Calculated properties

Task: estimate the DFT-PBEsol result for the band of the bend of OH bonded to Ga and Hf (mixed with the Hf-O stretch of O bonded to Ga and Hf; Hf-O stretch of OH bonded to Hf; one mode per cell) at the reacting site after the step Hf-O-H* + GaMe3 → Hf-O-GaMe2* + CH4 (earlier: HfCl4 binds at O-H and loses Cl as HCl, then H2O replaces the grafted group's Cl with OH, releasing HCl (three times)) on α-cristobalite SiO2(101) with 4.9 single silanols per nm² (1.6 nm² cell) (remark: not checked against measurements; the product may have lower forms; rough, from few k-points).
Answer: in-plane IR intensity per cell (x + y) 30 km/mol

Q: What does rev-vdW-DF2 give for the band of the wag of AsH2 bonded to Ge (mixed with the bend of GeH bonded to Ge and two Si; rock of AsH2 bonded to Ge; one mode per cell) at the reacting site after the step AsH3(g) → AsH2* + H* (at two bonded surface atoms (bare Ge and bare Ge)) on Si(110) with adsorbed H covering the rest of the surface (1.3 nm² supercell) (remark: not checked against measurements; the product may have lower forms)?
A: The IR intensity per cell with the field normal to the surface is 0.5 km/mol.